First-principles data

* KYRuH6 (F-43m): DFT-PBEsol (remark: without LO-TO splitting) highest zone-center phonon 1794 cm-1
* Y<sub>3</sub>ScPt<sub>4</sub> (#123): PET-OMat-S (machine-learned potential) shear modulus (Hill average) 40.71 GPa, Young's modulus (Hill average) 109.2 GPa, elastic constant C11 173.3 GPa, elastic constant C12 85.11 GPa, elastic constant C13 84.71 GPa, elastic constant C33 180.3 GPa
* epsilon-tetramanganese nitride: DFT (LDA) density of states within about 0.4 eV of the Fermi level 1.703 states/eV per atom, spin polarisation near the Fermi level 22.24 %, largest spin moment on one atom 3.219 μB [measured: ordered moment 0.9 μB (for Mn, face-centre site)]
* CsScGeBr3Cl3 (P1): PET-MAD-S 1.6 (machine-learned potential) (remark: without LO-TO splitting) highest zone-center phonon 297 cm-1
* Mg<sub>3</sub>HgS<sub>4</sub> (#65): PET-OMat-S (machine-learned potential) bulk modulus 73 GPa
* TiP-type zirconium monoarsenide, under +3.6% shear between [11-20] and [0001]: HSE12 density of states within about 0.2 eV of the Fermi level 0.232 states/eV per atom
* Au<sub>2</sub>Ga<sub>2</sub>TeSe<sub>3</sub> (#5): DFT-r2SCAN (remark: doubtful: the cell and its end members may not have kept one structure) energy of mixing from AuGaTe2 and AuGaSe2 in the I-42d structure -1.250 meV/atom
* ZnInGaZrN4 (Pm): DFT-PBEsol transverse speed of sound in a polycrystal 2.925 km/s, elastic Debye temperature 411.2 K
* Ir4Sb3AsSe4 (R3): DFT-PBEsol bulk modulus 154 GPa
* Ga<sub>5</sub>PAs<sub>2</sub>Sb<sub>2</sub> (#44): PET-OMat-S (machine-learned potential) formation energy -0.23 eV/atom
* ZrTi<sub>2</sub>N<sub>3</sub> (#123): PET-OMat-S (machine-learned potential) volume 10.6 Å³/atom
* Ru<sub>4</sub>Zn<sub>3</sub>NiP<sub>4</sub> (#215): BEEF-vdW volume 14.4 Å³/atom
* SiC<sub>2</sub>As<sub>4</sub> (#224): PET-MAD-S 1.6 (machine-learned potential) (remark: without LO-TO splitting) highest zone-center phonon 1111 cm-1
* TiO (P-6m2): DFT-HSE06 lowest optical phonon at the zone centre (negative if imaginary) 465.5 cm⁻¹
* Ni<sub>9</sub>In<sub>2</sub>Sb (#164): AM05 (remark: doubtful: it includes the strain energy of another functional's geometry) energy of mixing from Ni3In and Ni3Sb in the Pm-3m structure -23.31 meV/atom
* ZrTa2C2 (Immm): HSEsol (remark: without LO-TO splitting) highest zone-center phonon 680 cm-1
* SrMg2Sb2 (I4/mmm), on the lattice of SrMg2Bi2: SCAN computed band gap 0.57 eV
* Hg<sub>2</sub>Zn<sub>2</sub>Se<sub>3</sub>Te (#6): DFT-PBEsol (remark: without LO-TO splitting) highest zone-center phonon 208 cm-1
* zinc tin arsenide (ZnSnAs<sub>2</sub>) (#115): DFT-r2SCAN (remark: without LO-TO splitting) highest zone-center phonon 233 cm-1
* TaNbVSi<sub>6</sub> (#3): r2SCAN+SOC density of states within about 0.2 eV of the Fermi level 0.391 states/eV per atom
* InAl<sub>3</sub>AsBi<sub>3</sub> (#160): PET-OMAD-S (machine-learned potential) bulk modulus 43 GPa
* zinc sulfide (ZnS) (#186), +3% equibiaxial strain in (0001), other strain components zero: PBEsol0 computed band gap 3.53 eV [measured: unstrained ZnS (phase not stated): band gap 3.54 eV (300 K, direct)]
* Hf<sub>2</sub>SnSe<sub>6</sub> (#164), +1% equibiaxial strain in (0001): rVV10 (remark: without LO-TO splitting) highest zone-center phonon 240 cm-1
* CaZrGeO<sub>5</sub> (#15): DFT-PBEsol computed smallest direct gap 3.783 eV